Calculated properties

Crystal & Space group & Theory & Result \\
\hline
Mg2FeRuO6 & R3 & r2SCAN+U & formation energy from the elements -2.08 eV per atom \\
BaBe$_{2}$(BO$_{3}$)$_{2}$ & Fddd & r2SCAN & r.m.s. amplitude of vibration of boron parallel to the a axis at 298 K 0.088 Å; r.m.s. amplitude of vibration of boron parallel to the b axis at 298 K 0.073 Å; root-mean-square displacement of boron along the c axis at 298 K 0.073 Å; r.m.s. amplitude of vibration of oxygen parallel to the a axis at 298 K 0.117 Å; r.m.s. amplitude of vibration of oxygen parallel to the b axis at 298 K 0.083 Å; root-mean-square displacement of oxygen along the c axis at 298 K 0.081 Å \\
AgGaSnSe$_{4}$ & I-4 & r2SCAN and r2SCAN+rVV10 & low-frequency dielectric constant 10.5 \\
K$_{4}$PbO$_{4}$ & P-1 & r2SCAN & vibrational free energy F$_{vib}$ at T = 50 K 38 meV atom⁻¹; vibrational free energy F$_{vib}$ at T = 100 K 34 meV atom⁻¹; vibrational free energy F$_{vib}$ at T = 200 K 15 meV atom⁻¹; vibrational free energy F$_{vib}$ at T = 298 K -13 meV atom⁻¹; vibrational free energy F$_{vib}$ at T = 600 K -142 meV atom⁻¹; vibrational free energy F$_{vib}$ at T = 1000 K -372 meV atom⁻¹ \\